B2 MnRh
functional: DFT (r2SCAN)
interband imaginary permittivity ε″ at 0.5 eV: 87
interband imaginary permittivity ε″ at 0.75 eV: 51
interband imaginary permittivity ε″ at 1 eV: 44
interband imaginary permittivity ε″ at 1.25 eV: 31
interband imaginary permittivity ε″ at 1.5 eV: 29
interband imaginary permittivity ε″ at 2 eV: 26

K3DySc2Te6 in C2/m
functional: r2SCAN+rVV10
electron density-of-states effective mass: 1.7 m_0
300 K effective density of conduction-band states NC: 5.8e+19 cm^-3
ΔE to next CB: 0.11 eV
mh*: 0.46 m_0
DOS effective mass m*_DOS (holes): 0.91 m_0
VB effective density of states at 300 K: 2.2e+19 cm^-3

V3O7 in P1
functional: r2SCAN+U+rVV10
E_above_hull: 125 meV atom⁻¹
density ρ: 3.14 g/cm3
observed: V3O7 (C2/c): density 3.58 g/cm³

Y2ScMg in Imm2
functional: DFT (r2SCAN)
electric field gradient Vzz at Sc: 3.05 ×10²¹ V/m²
quadrupole asymmetry parameter for scandium: 0.07
magnitude of CQ(Sc): 16.2 MHz
frequency of the uppermost Sc NQR line: 3.47 MHz
electric field gradient Vzz at Mg: -0.11 ×10²¹ V/m²
quadrupole asymmetry parameter for magnesium: 0.48

ZrNbGeC in P-3m1
functional: DFT (r2SCAN)
free-carrier plasma frequency: 4.14 eV
RMS Fermi velocity: 5.33 ×10⁵ m/s
ρλ: 16.1 ×10⁻¹⁶ Ω m²
minimum plasma frequency: 3.26 eV
Drude plasma energy (maximum over directions): 4.52 eV
best-axis ρλ: 13.4 ×10⁻¹⁶ Ω m²

Hf2NiGeSi in C2/m
functional: hybrid DFT (HSE06)
computed energy band gap: 0.0 eV

TmAgPb in P-62m
functional: DFT (r2SCAN)
free-carrier plasma frequency: 1.49 eV
RMS Fermi velocity: 4.09 ×10⁵ m/s
ρλ: 94.3 ×10⁻¹⁶ Ω m²
minimum plasma frequency: 1.24 eV
Drude plasma energy (maximum over directions): 1.89 eV
best-axis ρλ: 61.6 ×10⁻¹⁶ Ω m²

CaBr2·4H2O in P-1
functional: r2SCAN+rVV10
shear elastic modulus: 13.0 GPa
Young modulus: 33.7 GPa
Poisson's ratio (μ): 0.29
density ρ: 2.66 g/cm3
K: 27.1 GPa
universal anisotropy index A^U: 0.82

HfTi2PtN in P4/mmm
functional: DFT (r2SCAN)
bulk resistivity times mean free path along the axis where the product is largest: 20.4 ×10⁻¹⁶ Ω m²

BaMg9In3 in C2/m
functional: DFT (r2SCAN)
remark: metallic, and in good metals electrons carry most of the heat
B/G ratio: 1.49
longitudinal sound velocity: 4.55 km s⁻¹
sound velocity vT (shear mode): 2.71 km s⁻¹
Debye sound velocity vD: 3.00 km s⁻¹
θ_Debye: 305 K
minimum lattice thermal conductivity κ_min: 0.65 W/m·K

PbEuZr2O6 in Imm2
functional: DFT (r2SCAN)
NN Zr–O separation: 2.09 angstrom
NN Eu–O separation: 2.46 angstrom
NN Pb–O separation: 2.58 angstrom

Er(OH)2Cl in P21/m
functional: r2SCAN+rVV10
effective electron mass at 11° to the [10−1] direction: 1.8 m_0
electron effective mass perpendicular to that direction: 0.82 m_0

Mg4ZnTa3N8 in R-3m
functional: DFT (r2SCAN)
incompressibility: 214 GPa

full-Heusler Ru2CrAl in Fm-3m
functional: DFT (r2SCAN)
small-sphere absorption in water over the 400–700 nm range: 6.9 μm²/μm³
small-sphere absorption in water over the 700–1350 nm range: 1.8 μm²/μm³

Cr2MnFeN in P4/mmm
functional: DFT (r2SCAN)
magnitude of CQ(N): 0.829 MHz
frequency of the uppermost N NQR line: 0.622 MHz

Tl3SbBr6 in P42/m
functional: r2SCAN+rVV10
m* of holes parallel to the (001) plane: 0.71 m_0
hole mass parallel to the c-axis: 3.6 m_0

RbHgNpTe3 in Cmcm
functional: r2SCAN+rVV10
saturation magnetic polarisation Js: 0.22 T

LiAg2PS4 in I-4
functional: DFT (r2SCAN)
volume per atom: 21 Å3/atom

Ta2Cr3Al in R-3m
functional: DFT (r2SCAN)
free-carrier plasma frequency: 4.26 eV
RMS Fermi velocity: 4.15 ×10⁵ m/s
ρλ: 11.7 ×10⁻¹⁶ Ω m²
minimum plasma frequency: 3.83 eV
Drude plasma energy (maximum over directions): 4.45 eV
best-axis ρλ: 10.5 ×10⁻¹⁶ Ω m²

CmOBr in P4/nmm
functional: r2SCAN+rVV10
electron density-of-states effective mass: 2.3 m_0
300 K effective density of conduction-band states NC: 8.7e+19 cm^-3
splitting between the lowest CB and the next like-spin CB: 0.27 eV
mh*: 3.6 m_0
DOS effective mass m*_DOS (holes): 5.5 m_0
VB effective density of states at 300 K: 3.3e+20 cm^-3

Ca2IrCuAl4 in Amm2
functional: DFT (r2SCAN)
volume per atom: 20 Å3/atom

Sn2VBr6 in P21/c
functional: r2SCAN+U+rVV10
VB effective density of states at 300 K: 9.2e+20 cm^-3
valence-band separation Ev1 − Ev2 within the VBM spin channel: 0.00 eV
energy spacing ΔE between the α- and β-spin valence-band tops: 0.98 eV

La3Pd2Pt in Cmmm
functional: DFT (r2SCAN)
average net Bader charge per La atom: 1.43 e
average net Bader charge per Pd atom: -1.31 e
average net Bader charge per Pt atom: -1.68 e

Au3SnP7 in P21/m
functional: DFT (r2SCAN)
b-axis hole effective mass: 0.20 m_0
hole mass 5° off the a-axis: 0.60 m_0
hole effective mass at 5° from the normal to the ab plane: 1.3 m_0

BaBr3 in P21/m
functional: r2SCAN+rVV10
volume per atom: 33 Å3/atom

TlMgPuO6 in P42nm
functional: DFT (r2SCAN)
ΔHf: -2.0 eV/atom

Bi2CuMnO6 in C2/m
functional: r2SCAN+U
average net Bader charge per Bi atom: 1.96 e
average net Bader charge per Cu atom: 1.18 e
average net Bader charge per Mn atom: 1.99 e
average net Bader charge per O atom: -1.18 e

Zr2NbRu5B2 in P4/mbm
functional: DFT (r2SCAN)
small-sphere absorption in water over the 400–700 nm range: 6.8 μm²/μm³
small-sphere absorption in water over the 700–1350 nm range: 2.2 μm²/μm³

Ba2Pd5In4 in Fmmm
functional: DFT (r2SCAN)
bare conduction-electron plasma energy Ep: 2.83 eV
lowest principal unscreened plasma frequency: 2.50 eV
lowest plasmon energy: 9.91 eV
Q_LSP (−ε′/ε″) at 633 nm: 0.57
solar energy absorption of an opaque layer: 40 %
VLT (10 nm film): 42 %

Y3PdPt2Sn3 in P-62m
functional: DFT (r2SCAN)
C11: 188 GPa
C12: 72.1 GPa
C13: 85.3 GPa
C33: 154 GPa
C44: 64.2 GPa

URu2Si2 in I4/mmm
functional: DFT (r2SCAN)
Fermi-level DOS projected onto U 6d orbitals (per eV per U atom): 0.40
Fermi-level DOS projected onto U 5f orbitals (per eV per U atom): 0.78
Fermi-level DOS projected onto Ru 4d orbitals (per eV per Ru atom): 0.38
Fermi-level DOS projected onto Si 3p orbitals (per eV per Si atom): 0.15

Ba2CaV2O8 in R-3m
functional: DFT (r2SCAN)
splitting of the top two valence bands: 0.00 eV